Computed values

| Crystal | Space group | System | Functional | Remark | Result | experiment |
|---|---|---|---|---|---|---|
| SnGe4SeTe4 | Cm, No. 8 | neutral Te-on-Ge antisite (Te_Ge) (site 3 of 4), 30-atom cell, μ_i = μ_i(pure element) | r²SCAN+rVV10 | doubtful | E_f 1.18 eV | - |
| ordered Sc0.5Al0.5N (110) | P4/mmm, No. 123 | t_film = 8.6 Å | PET-OMat-S (machine-learned potential) | - | surface energy 0.98 J/m^2 | - |
| γ-GaSe | R3m, No. 160 | sheet, 3-layer-thick film | HSE06@PBE | doubtful | electron affinity 3.76 eV | GaSe (phase not stated): electron affinity = 3.35 eV |
| ordered Sr0.25Ca0.75O (11-20) | R-3m, No. 166 | t_film = 8.6 Å | DFT-PBE | - | ionization potential 3.30 eV | - |
| RuO2 | P42/mnm | (001) surface, 4.6 Å film | vdW-DF-C09 | - | electronic density of states near the Fermi level (within about 0.2 eV) 0.674 states/eV per atom | - |
| Fe3CoNi8 | Cmmm, No. 65 | neutral vacancy on the Ni sublattice (V_Ni) (site 2 of 3), 24-atom cell, μ_i = μ_i(pure element) | MACE-MPA-0 (machine-learned potential) | - | E_f 1.72 eV | - |
| ordered Sb2Se1.5Te1.5 (110) | P-1, No. 2 | t_film = 14.0 Å | DFT-PBEsol | - | nearest-neighbor distance averaged over all atoms 2.757 Å; film thickness t from the outermost nuclear positions 13.45 Å; minimum interatomic distance 2.620 Å | - |
| V3GeN (110) | Cmcm, No. 63 | t_film = 5.7 Å | DFT-PBEsol | - | electronic density of states near the Fermi level (within about 0.2 eV) 0.849 states/eV per atom | - |
| Ta2O5 | Cm, No. 8 | neutral Ta interstitial (Ta_i), 42-atom supercell, Ta-rich conditions | r²SCAN+rVV10 | doubtful: it includes the strain energy of another functional's geometry | E_f 2.18 eV | - |
| FeB-type TiSi (001) | - | t_film = 4.9 Å | DFT (LDA) | - | surface energy 2.79 J/m^2 | - |
| TaNbFe4Al2 (11-20) | R-3m, No. 166 | t_film = 4.2 Å | optB88-vdW | doubtful: it includes the strain energy of another functional's geometry | surface energy 2.81 J/m^2 | - |
| Nb3TiO8 (010) | Cmmm, No. 65 | t_film = 6.9 Å | PW91 | - | E_vac − E_F 4.11 eV | - |